Q: What does HSE06 give for the point defect Zn<sub>Al</sub> in aluminum arsenide (AlAs) (lowest-energy configuration for each charge state) (remark: not checked against measurements)?
A: The thermodynamic transition level ε(0/-1) relative to the valence band maximum at a hydrostatic volumetric strain of -1.5% is 0.127 eV, the thermodynamic transition level ε(0/-1) relative to the valence band maximum at a hydrostatic volumetric strain of +1.5% is 0.126 eV, the charge transition level ε(0/-1) relative to the VBM at -2% biaxial strain in the (001) plane, most favorable defect orientation is 0.121 eV, the charge transition level ε(0/-1) relative to the VBM at +2% biaxial strain in the (001) plane, most favorable defect orientation is 0.067 eV, the CTL (0/-1) from the valence band edge at -1% strain, [110] uniaxial loading, most favourable orientation is 0.110 eV and the CTL (0/-1) from the valence band edge at +1% strain, [110] uniaxial loading, most favourable orientation is 0.116 eV.

Q: What does HSE06 give for the F<sub>O</sub>-Mg<sub>Al</sub> complex in theta-Al<sub>2</sub>O<sub>3</sub> (lowest-energy configuration for each charge state) (remark: the supercell may bias an open shell's anisotropy; not checked against measurements)?
A: The thermodynamic transition level ε(+1/0) relative to the valence band maximum at a hydrostatic volumetric strain of -1.5% is 0.135 eV, the thermodynamic transition level ε(+1/0) relative to the valence band maximum at a hydrostatic volumetric strain of +1.5% is 0.181 eV, the (+1/0) charge transition level above the VBM at -2% biaxial strain in the (001) plane is 0.135 eV, the (+1/0) charge transition level above the VBM at +2% biaxial strain in the (001) plane is 0.185 eV, the defect level E(+1/0) − E<sub>v</sub>, uniaxially stressed along [100] to -1% strain is 0.158 eV and the defect level E(+1/0) − E<sub>v</sub>, uniaxially stressed along [100] to +1% strain is 0.157 eV.

Q: What does HSE06 give for Sn on In's site next to interstitial H in zinc-blende InP in F-43m (in its lowest form at each charge) (remark: the pair may not be bound)?
A: The thermodynamic transition level ε(+2/0) relative to the valence band maximum at a hydrostatic volumetric strain of -1.5% is 0.717 eV, the thermodynamic transition level ε(+2/0) relative to the valence band maximum at a hydrostatic volumetric strain of +1.5% is 0.769 eV, the charge transition level ε(+2/0) relative to the VBM at -2% biaxial strain in the (001) plane, most favorable defect orientation is 0.648 eV, the charge transition level ε(+2/0) relative to the VBM at +2% biaxial strain in the (001) plane, most favorable defect orientation is 0.662 eV, the CTL (+2/0) from the valence band edge at -1% strain, [110] uniaxial loading, most favourable orientation is 0.680 eV and the CTL (+2/0) from the valence band edge at +1% strain, [110] uniaxial loading, most favourable orientation is 0.721 eV.

Task: estimate the HSE06 result for the B<sub>Al</sub>-Hf<sub>Al</sub> complex in aluminum nitride (AlN) (lowest-energy configuration for each charge state) (remark: the spin is unsure; not checked against measurements).
Answer: thermodynamic transition level ε(0/-1) relative to the valence band maximum at a hydrostatic volumetric strain of -1.5% 5.205 eV, thermodynamic transition level ε(0/-1) relative to the valence band maximum at a hydrostatic volumetric strain of +1.5% 4.926 eV, (0/-1) charge transition level above the VBM at -2% biaxial strain in the (001) plane 5.444 eV, (0/-1) charge transition level above the VBM at +2% biaxial strain in the (001) plane 4.622 eV, CTL (0/-1) from the valence band edge at -1% strain, [100] uniaxial loading, most favourable orientation 5.103 eV and CTL (0/-1) from the valence band edge at +1% strain, [100] uniaxial loading, most favourable orientation 4.966 eV

Task: estimate the HSE06 result for the F<sub>O</sub>-Lu<sub>Hf</sub> complex in monoclinic HfO<sub>2</sub> (lowest-energy configuration for each charge state) (remark: the supercell may bias an open shell's anisotropy; not checked against measurements).
Answer: thermodynamic transition level ε(0/-1) relative to the valence band maximum at a hydrostatic volumetric strain of -1.5% 5.706 eV, thermodynamic transition level ε(0/-1) relative to the valence band maximum at a hydrostatic volumetric strain of +1.5% 5.616 eV, (0/-1) charge transition level above the VBM at -2% biaxial strain in the (001) plane 5.760 eV, (0/-1) charge transition level above the VBM at +2% biaxial strain in the (001) plane 5.562 eV, defect level E(0/-1) − E<sub>v</sub>, uniaxially stressed along [100] to -1% strain 5.713 eV and defect level E(0/-1) − E<sub>v</sub>, uniaxially stressed along [100] to +1% strain 5.591 eV

Q: What does HSE06 give for the C<sub>Si</sub>-Sc<sub>Si</sub> complex in 4H-CSi (lowest-energy configuration for each charge state) (remark: its two charges lie on unlike sites or axes; not checked against measurements)?
A: The thermodynamic transition level ε(+1/0) relative to the valence band maximum at a hydrostatic volumetric strain of -1.5% is 0.360 eV, the thermodynamic transition level ε(+1/0) relative to the valence band maximum at a hydrostatic volumetric strain of +1.5% is 0.155 eV, the (+1/0) charge transition level above the VBM at -2% biaxial strain in the (001) plane is 0.559 eV, the CTL (+1/0) from the valence band edge at -1% strain, [100] uniaxial loading, most favourable orientation is 0.203 eV and the CTL (+1/0) from the valence band edge at +1% strain, [100] uniaxial loading, most favourable orientation is 0.113 eV.

Task: estimate the HSE06 result for the Zn<sub>In</sub>-Zr<sub>In</sub> complex in bixbyite In<sub>2</sub>O<sub>3</sub> (lowest-energy configuration for each charge state) (remark: the supercell may bias an open shell's anisotropy; its two charges lie on unlike sites or axes; not checked against measurements).
Answer: thermodynamic transition level ε(+1/0) relative to the valence band maximum at a hydrostatic volumetric strain of -1.5% 0.481 eV, thermodynamic transition level ε(+1/0) relative to the valence band maximum at a hydrostatic volumetric strain of +1.5% 0.529 eV, charge transition level ε(+1/0) relative to the VBM at -2% biaxial strain in the (001) plane, most favorable defect orientation 0.511 eV, charge transition level ε(+1/0) relative to the VBM at +2% biaxial strain in the (001) plane, most favorable defect orientation 0.535 eV, CTL (+1/0) from the valence band edge at -1% strain, [110] uniaxial loading, most favourable orientation 0.506 eV and CTL (+1/0) from the valence band edge at +1% strain, [110] uniaxial loading, most favourable orientation 0.514 eV

Q: What does HSE06 give for the Ga<sub>As</sub>-Li<sub>i</sub> complex in gallium arsenide (GaAs) (lowest-energy configuration for each charge state) (remark: the spin is unsure)?
A: The thermodynamic transition level ε(+1/0) relative to the valence band maximum at a hydrostatic volumetric strain of -1.5% is 0.152 eV, the thermodynamic transition level ε(+1/0) relative to the valence band maximum at a hydrostatic volumetric strain of +1.5% is 0.208 eV, the charge transition level ε(+1/0) relative to the VBM at +2% biaxial strain in the (001) plane, most favorable defect orientation is 0.096 eV, the CTL (+1/0) from the valence band edge at -1% strain, [110] uniaxial loading, most favourable orientation is 0.119 eV and the CTL (+1/0) from the valence band edge at +1% strain, [110] uniaxial loading, most favourable orientation is 0.162 eV.